{"formula": "Si vacancy with N in place of C beside it near the interface of nitrided SiO2 on the polar faces of 4H-SiC", "case": "3.2 Å inside 4H-SiC at interface 1 with nitrided SiO2 (Si face, (0001))", "xc": "HSE", "remark": "one site in one model", "net spin moment (charge state -1) [μB]": 2, "largest Hirshfeld spin of one atom, on C (charge state -1) [μB]": 0.55}
{"formula": "O_i near the interfaces of HfO2 with a SiO2 interlayer on Si(001)", "case": "0.9 Å into the amorphous HfO2 from interface 2, the first interface of SiO2 with HfO2, bonded to 1 Hf + 1 O + 1 Si at charge 0, bonded to 1 Hf + 2 Si at charge -2", "xc": "HSE", "remark": "one site in one model; the defect moves or rebonds away from this site; its depth differs with its charge", "net spin moment (charge state -1) [μB]": 1, "length of the O atom's shortest bond, to Si (charge state -1) [Å]": 1.579, "intrinsic atomic orbital (IAO) charge of the O atom (charge state -1) [e]": -0.80, "largest Hirshfeld spin of one atom, on O (charge state -1) [μB]": 0.73}